Calculated properties

Within r2SCAN+rVV10, the etch step (*O)SiF3 + CF3(g) → *O• + SiF3(CF3)(g) (CF3• breaking the last Si-O back bond, from the Si side; once the site has reacted with 1 HF) on amorphous SiO2 with 4.1 F per nm² (at a site where one Si atom starts bonded to F at 1.56, F at 1.56, F at 1.57, O at 1.60 Å, 1.45 nm² cell) (remark: this method missed its lab check on barriers; one patch of a glass that a learned potential made; one site of one small amorphous model; semilocal DFT tends to lower or remove radicals' barriers; the surface is metastable, as it has a lower form) is found to have an activation barrier (from the adsorbed state) of 2.86 eV, a transition-state energy (relative to the separated reactants) of 2.48 eV, a reverse barrier (from the adsorbed products) of 0.16 eV and an overall barrier (largest rise from any state to a later one, desorption included) of 3.05 eV.